Be₇P₃ON₉ [Pmc2₁, #26] was studied in r2SCAN+rVV10, where its net spin moment equals 0.00 μ_B/atom.
MgZr₄N₅ [I4/m, #87] was studied in r2SCAN, where its net spin moment equals 0.00 μ_B/atom.
La₃CSb [Pnma, #62] was studied in r2SCAN, where its net spin moment equals 0.00 μ_B/atom.
lanthanum cobalt oxide [Pnma, #62] was studied in HSE06, where its net spin moment equals 0.00 μ_B/atom. When LaCoO3 (phase not stated) is measured, the saturation moment per atom is 0.12 μB (10 K, tensile-strained epitaxial film on LSAT(110), magnetization curve).
Cu₂CdGeTeS₃ [Cm, #8] was studied in r2SCAN+rVV10, where its net spin moment equals 0.00 μ_B/atom.
Ni4Ga3Sn2 [I4/mmm] was studied in PBEsol, where its net spin moment equals 0.00 μ_B/atom.
Within r2SCAN, eta-Hf₃N₂ [R3̄m, #166] is found to have a net spin moment of 0.00 μ_B/atom.
Within r2SCAN, Mo₆Os₇Ir₂N₃ [Pmm2, #25] is found to have a net spin moment of 0.00 μ_B/atom.
MnFe2S4 [I-4] was studied in r2SCAN, where its net spin moment equals 0.71 μ_B/atom.
Within r2SCAN, Lu2Fe3O7 [Pnnm] is found to have a net spin moment of 0.00 μ_B/atom.
CsNa2Si17 [Fd-3m] was studied in r2SCAN, where its net spin moment equals 0.00 μ_B/atom.
Co₃Pt [P2/m, #10] was studied in r2SCAN, where its net spin moment equals 1.50 μ_B/atom.
HoSbO₄ [P1̄, #2] was studied in r2SCAN+rVV10 (remark: 4f moments left out), where its net spin moment equals 0.00 μ_B/atom.
Within HSEsol, PbIn16Se7S16 [Cm] is found to have a net spin moment of 0.00 μ_B/atom.
Within r2SCAN, SiP [R3m] is found to have a net spin moment of 0.00 μ_B/atom.
Within r2SCAN, Zr₃Ti₃BBi₂ [P6̄2m, #189] is found to have a net spin moment of 0.00 μ_B/atom.
Ca₃CdO₄ [P3̄m1, #164] was studied in r2SCAN+rVV10, where its net spin moment equals 0.00 μ_B/atom.
BaCd2ZnTe4 [I-4] was studied in HSE06+D3, where its net spin moment equals 0.00 μ_B/atom.
Within r2SCAN+rVV10, RbLaTi₂O₆ [Pm3̄m, #221] is found to have a net spin moment of 0.00 μ_B/atom.
CeCu4Cd [F-43m] was studied in r2SCAN, where its net spin moment equals 0.00 μ_B/atom.
Within r2SCAN, KZr₄AlC₂O₂ [P6₃/mmc, #194] is found to have a net spin moment of 0.00 μ_B/atom.
CuZn₄S₄Cl [P2₁3, #198] was studied in r2SCAN, where its net spin moment equals 0.00 μ_B/atom.
Within r2SCAN, PdZrTe₂ [P3m1, #156] is found to have a net spin moment of 0.00 μ_B/atom.
CH [P-3m1] was studied in r2SCAN+D4, where its net spin moment equals 0.00 μ_B/atom.